Calculated properties

At the SevenNet-l3i5 (machine-learned potential) level, barium yttrium manganese phosphide (BaYMn4P4) (P4/mmm, tetragonal) shows an elastic modulus C44 of 49.55 GPa, a ν_H of 0.270, a polycrystalline longitudinal sound velocity of 5.367 km s⁻¹, a transverse elastic wave velocity in the polycrystal of 3.014 km s⁻¹ and an elastic-constant Debye temperature T_D of 392.2 K.
According to evGW@r2SCAN, magnesium mercury zinc sulfide (Mg2Hg2Zn3S7) (Cm, monoclinic) has a theoretical bandgap of 2.91 eV.
According to HSE, platinum aluminum germanide (Pt5AlGe) (P4/mmm, tetragonal) has an elastic modulus C33 of 316.1 GPa, an elastic modulus C44 of 102.6 GPa, a ν_H of 0.322, a polycrystalline longitudinal sound velocity of 4.581 km s⁻¹, a transverse elastic wave velocity in the polycrystal of 2.348 km s⁻¹ and an elastic-constant Debye temperature T_D of 314.5 K.
At the r2SCAN-L level, calcium rhodium cobalt phosphide (CaRhCoP2) (I-4m2, tetragonal) (pressure: 16 GPa) shows a density of states N(E) averaged over approximately E_F ± 0.2 eV of 0.482 states/eV per atom, a spin polarization near E_F of 21.30 % and a maximum site-projected spin moment of 0.536 μB.